{"formula": "La3Pd5Si", "sg": "No. 74", "case": "(011)-oriented surface, La-terminated, with 2 Pd beneath and, on the other side, LaSi-terminated, with LaPd2 beneath", "xc": "DFT (r2SCAN)", "avg. surface energy γs [J m-2]": 1.24, "mean tensile surface stress averaged over in-plane directions [N/m]": 1.4}
{"formula": "MnFe5", "sg": "No. 38", "case": "(001)-oriented surface, Mn-terminated, with Fe beneath and, on the other side, Fe-terminated, with Fe, Fe, Fe and Fe beneath", "xc": "DFT (r2SCAN)", "avg. surface energy γs [J m-2]": 2.11, "mean tensile surface stress averaged over in-plane directions [N/m]": 1.0}
{"formula": "Tb2Ni2In", "sg": "No. 65", "case": "(010)-oriented surface, Tb-terminated, with Ni beneath and, on the other side, In-terminated, with Tb beneath", "xc": "DFT (r2SCAN)", "avg. surface energy γs [J m-2]": 1.23, "mean tensile surface stress averaged over in-plane directions [N/m]": 0.6}
{"formula": "Cu2GeS3", "sg": "No. 44", "case": "(101)-oriented surface, terminated by 2 Cu, with Ge beneath and, on the other side, terminated by 3 S, with Ge beneath", "xc": "DFT (r2SCAN)", "avg. surface energy γs [J m-2]": 0.37, "mean tensile surface stress averaged over in-plane directions [N/m]": 0.4}
{"formula": "Rh3PtGe4", "sg": "No. 6", "case": "(001)-oriented surface, Ge-terminated, with Rh, Rh, Ge, Ge and Rh beneath and, on the other side, Ge-terminated, with Pt beneath", "xc": "DFT (r2SCAN)", "avg. surface energy γs [J m-2]": 1.71, "mean tensile surface stress averaged over in-plane directions [N/m]": -1.1}
{"formula": "ScNi4Sn", "sg": "No. 216", "case": "(111)-oriented surface, Sn-terminated, with Ni beneath and, on the other side, terminated by 3 Ni, with Sc beneath", "xc": "DFT (r2SCAN)", "avg. surface energy γs [J m-2]": 1.65, "mean tensile surface stress averaged over in-plane directions [N/m]": 1.2}
{"formula": "Ni4GeSi3", "sg": "Pm", "case": "(001) surface, ending in Ge over Ni and, on the other side, ending in Si over Ni, Ni, Si and Si", "xc": "DFT (r2SCAN)", "avg. surface energy γs [J m-2]": 1.64, "mean tensile surface stress averaged over in-plane directions [N/m]": 0.8}
{"formula": "La3B2N4", "sg": "Immm", "case": "(011) surface, ending in La over N and, on the other side, ending in N over La", "xc": "DFT (r2SCAN)", "avg. surface energy γs [J m-2]": 1.46, "mean tensile surface stress averaged over in-plane directions [N/m]": -0.5}
{"formula": "Ti6GaN", "sg": "No. 148", "case": "(10-11)-oriented surface, Ga-terminated, with Ti beneath and, on the other side, Ti-terminated, with Ti and Ti beneath", "xc": "DFT (r2SCAN)", "avg. surface energy γs [J m-2]": 2.15, "mean tensile surface stress averaged over in-plane directions [N/m]": 1.7}
{"formula": "Cu2MgSnTe4", "sg": "No. 82", "case": "(110)-oriented surface, Te-terminated, with CuMg beneath and, on the other side, Te-terminated, with CuSn beneath", "xc": "r2SCAN+rVV10", "avg. surface energy γs [J m-2]": 0.53, "mean tensile surface stress averaged over in-plane directions [N/m]": 0.4}
{"formula": "Ho3Co2Ge3", "sg": "No. 63", "case": "(001)-oriented surface, HoGe-terminated, with Ho beneath and, on the other side, Ho-terminated, with Co beneath", "xc": "DFT (r2SCAN)", "avg. surface energy γs [J m-2]": 1.31, "mean tensile surface stress averaged over in-plane directions [N/m]": 1.3}
{"formula": "NiSi64", "sg": "No. 215", "case": "(100)-oriented surface, terminated by 8 Si, with 8 Si, 8 Si, 8 Si, 8 Si, 8 Si and NiSi8 beneath and, on the other side, terminated by 8 Si, with NiSi8 beneath", "xc": "DFT (r2SCAN)", "avg. surface energy γs [J m-2]": 1.78, "mean tensile surface stress averaged over in-plane directions [N/m]": 1.0}
{"formula": "Mg3BiSb", "sg": "P3m1", "case": "(0001) surface, ending in half a plane of Mg over Sb and, on the other side, ending in half a plane of Mg over Bi", "xc": "r2SCAN+rVV10", "avg. surface energy γs [J m-2]": 0.49, "mean tensile surface stress averaged over in-plane directions [N/m]": -1.0}
{"formula": "Fe3B2", "sg": "No. 127", "case": "(110)-oriented surface, terminated by a half layer of B, with Fe beneath and, on the other side, terminated by a half layer of B, with Fe2B2 beneath", "xc": "DFT (r2SCAN)", "avg. surface energy γs [J m-2]": 3.00, "mean tensile surface stress averaged over in-plane directions [N/m]": 3.6}
{"formula": "ZnNiP4O12", "sg": "No. 15", "case": "(001)-oriented surface, O-terminated, with O and O beneath and, on the other side, terminated by 2 O, with O beneath", "xc": "r2SCAN+U", "avg. surface energy γs [J m-2]": 0.88, "offset of occupied surface levels above the VB edge [eV]": 0.93, "energy of the lowest unoccupied surface state below the CBM [eV]": 0.93, "mean tensile surface stress averaged over in-plane directions [N/m]": -0.1}
{"formula": "La3ZrSb5", "sg": "No. 193", "case": "(0001)-oriented surface, terminated by ZrSb (out of ZrSb2), with La3Sb3 beneath and, on the other side, terminated by Sb (out of ZrSb2), with La3Sb3 beneath", "xc": "r2SCAN+rVV10", "avg. surface energy γs [J m-2]": 1.09, "mean tensile surface stress averaged over in-plane directions [N/m]": 0.2}
{"formula": "AlCr5Se8", "sg": "No. 216", "case": "(111)-oriented surface, terminated by a half layer of Cr, with Al beneath and, on the other side, terminated by a half layer of Cr, with Cr and 4 Se beneath", "xc": "DFT (r2SCAN)", "avg. surface energy γs [J m-2]": 0.65, "mean tensile surface stress averaged over in-plane directions [N/m]": 0.5}
{"formula": "Mn2Ni4GaAl", "sg": "P4/mmm", "case": "(100) surface, ending in MnNi2Ga over MnNi2Al and, on the other side, ending in MnNi2Al over MnNi2Ga", "xc": "DFT (r2SCAN)", "avg. surface energy γs [J m-2]": 1.97, "mean tensile surface stress averaged over in-plane directions [N/m]": 2.9}
{"formula": "MnFeAl12", "sg": "No. 38", "case": "(011)-oriented surface, Al-terminated, with Al, 2 Al, 2 Al, Al and Mn beneath and, on the other side, terminated by 2 Al, with 2 Al, Al and Fe beneath", "xc": "DFT (r2SCAN)", "avg. surface energy γs [J m-2]": 1.36, "mean tensile surface stress averaged over in-plane directions [N/m]": 1.4}
{"formula": "TaCr2", "sg": "Fd-3m", "case": "(100) surface, ending in half a plane of Ta over 2 Cr", "xc": "DFT (r2SCAN)", "avg. surface energy γs [J m-2]": 3.75, "mean tensile surface stress averaged over in-plane directions [N/m]": 3.5}
{"formula": "DyOs2Si2", "sg": "No. 139", "case": "(101)-oriented surface, Dy-terminated, with Os beneath and, on the other side, Os-terminated, with Si beneath", "xc": "DFT (r2SCAN)", "avg. surface energy γs [J m-2]": 2.63, "mean tensile surface stress averaged over in-plane directions [N/m]": 1.2}
{"formula": "Sc2Ir5SiB2", "sg": "No. 127", "case": "(311)-oriented surface, terminated by 2 Ir, with B beneath and, on the other side, B-terminated, with ScIr beneath", "xc": "DFT (r2SCAN)", "avg. surface energy γs [J m-2]": 2.08, "mean tensile surface stress averaged over in-plane directions [N/m]": 3.1}
{"formula": "NdIrSi", "sg": "No. 198", "case": "(110)-oriented surface, terminated by 2 Nd, with NdIrSi beneath and, on the other side, NdIrSi-terminated, with Ir beneath", "xc": "DFT (r2SCAN)", "avg. surface energy γs [J m-2]": 1.59, "mean tensile surface stress averaged over in-plane directions [N/m]": 1.0}
{"formula": "AgCr2Te4", "sg": "Fd-3m", "case": "(100) surface, ending in half a plane of Ag over 2 Te", "xc": "r2SCAN+rVV10", "avg. surface energy γs [J m-2]": 0.71, "mean tensile surface stress averaged over in-plane directions [N/m]": 0.5}